First-principles data

Crystal, Space group, Theory, Remark, Magnetization M [μB per atom]
cubic lithium telluride (Li₂Te), P4̄3m, r²SCAN, -, 0.00
trigonal ZrCuTe₂, P3̄m1, r²SCAN, -, 0.00
orthorhombic Tl₄BaAs₂, Cmmm, r2SCAN+rVV10, -, 0.00
"cubic silver(I,III) oxide (AgO)", Pm3̄m, r²SCAN, -, 0.00
rhombohedral thallium metavanadate (TlVO₃), R3̄, HSE06+D3, -, 0.00
triclinic Tl₂I₄O₃, P1̄, r2SCAN+rVV10, -, 0.00
tetragonal CuLaSb₂, P4/nmm, r²SCAN, -, 0.00
tetragonal PbRb₂Br₆, I4/m, r2SCAN+rVV10, -, 0.00
ThAg2Hg, Fm-3m, PBEsol, -, 0.00
Ca2Cu2Br, P63/mmc, r2SCAN+rVV10, -, 0.00
monoclinic Zn₄MgSrP₄, P2/m, PBEsol, -, 0.00
Na2LiP, F-43m, r²SCAN, -, 0.00
AcSiH, Cmcm, r²SCAN, -, 0.00
monoclinic Cu₃Cs₂Se₃, Cm, PBEsol, -, 0.00
trigonal SnAlSbO₆, P312, r²SCAN, -, 0.00
tetragonal Ca₂GeN₂, P4₂/mbc, r²SCAN, -, 0.00
hexagonal ytterbium dihydride (YbH₂), P6̄2m, r²SCAN, -, 0.00
Os2HfAl, Fm-3m, r²SCAN, -, 0.00
cubic HgBa₂Br₆, Fm3̄m, r²SCAN, -, 0.00
TlSCN, Pbcm, r²SCAN, -, 0.00
monoclinic Cd₂Si₂SbAs₃, C2, HSE06, -, 0.00
orthorhombic Ga₂SrHBr₅, P2₁2₁2₁, r²SCAN, -, 0.00
tetragonal Fe₄SrLiP₄, P4/mmm, r²SCAN, -, 0.00
tetragonal Cd₄Hf₃Sc, I4/mmm, r²SCAN, the magnetic order is undecided, 0.10
tetragonal AuSr₂, I4/mmm, PBE, -, 0.00
hexagonal AgSc₄C₂I, P6̄m2, PBEsol, -, 0.00
tetragonal cesium hexaiodoplatinate (Cs₂PtI₆), I4mm, r2SCAN+rVV10, -, 0.00
ScO(OH)·H2O, P21, r2SCAN+D4, -, 0.00
CoPtO2, R-3m, r2SCAN+rVV10, -, 0.00
trigonal Cd₂SeCl₂, P3̄m1, r2SCAN+D4, -, 0.00
RaBeO2, Fd-3m, r²SCAN, -, 0.00
rhombohedral PtRaF₆, R3̄, r²SCAN, -, 0.00